First-principles data

monoclinic C<sub>13</sub>H<sub>12</sub>O<sub>6</sub> (P2<sub>1</sub>) | r2SCAN+rVV10 | C 2p orbital occupancy per atom 2.6 | band center ε_2p − E<sub>VBM</sub> of occupied C states -4.99 eV | H 1s orbital occupancy per atom 0.7 | band center ε_1s − E<sub>VBM</sub> of occupied H states -5.44 eV | O 2p orbital occupancy per atom 4.5 | band center ε_2p − E<sub>VBM</sub> of occupied O states -4.14 eV
monoclinic CeNa<sub>2</sub>O<sub>4</sub>Y (P2/m) | DFT-HSE06 | calculated energy gap 2.93 eV